First-principles data

Q: What does r²SCAN-D4/SMD//B3LYP-D4 give for the aqueous oxidation of the Si(OH)F-Si back bond at an edge site of an H-capped Si10 cluster modelling silicon (100), by H$_{2}$O$_{2}$ with HF (3 further explicit waters, etchant at 1 mol/L, its parts already together, an alternative to the lowest path found, multistep oxidation) (remark: this method missed its lab check)?
A: The largest free energy barrier at 25 °C measured from the reactants or any preceding minimum is 45.0 kJ/mol.

Task: estimate the ωB97M-V/SMD//B3LYP-D4 result for the scission of the Si-N bond of Si(OH)$_{3}$-NHSiH$_{3}$ (a Si3N4 model cluster) by HF$_{2}$⁻ in aqueous solution (no further explicit waters, etchant at 1 mol/L, associative path) (remark: this method missed its lab check; with so few waters the barrier may be far off; ωB97M-V's Si-N barriers are far below those from measured etch rates).
Answer: largest free energy barrier at 25 °C measured from the reactants or any preceding minimum 41.3 kJ/mol, base-10 logarithm of the per-bond Eyring rate in s⁻¹ at 25 °C and an etchant concentration of 1 mol L⁻¹ 5.6 and log10 k$_{Eyring}$ (second order, per bond, k in L mol⁻¹ s⁻¹, dilute limit, 25 °C) 6.4